Simulation summary

product complex of the gas-phase ligand exchange Mo(N(CH3)2)4 + AlH3 → MoH(N(CH3)2)3 + AlH2(N(CH3)2), 2S+1 = 1
functional: ωB97X-D3(BJ)
aluminum–nitrogen distance for the bond that the reaction forms: 1.91 Å
Mayer bond order of the new Al–N bond made by the reaction: 0.67

the product complex of the gas-phase ligand exchange Nb((CH3)3CN)(N(CH3)2)3 + AlH(CH3)2 → NbH((CH3)3CN)(N(CH3)2)2 + Al(N(CH3)2)(CH3)2, singlet
functional: ωB97X-D3(BJ)
aluminum–nitrogen distance for the bond that the reaction forms: 1.93 Å
Mayer bond order of the new Al–N bond made by the reaction: 0.59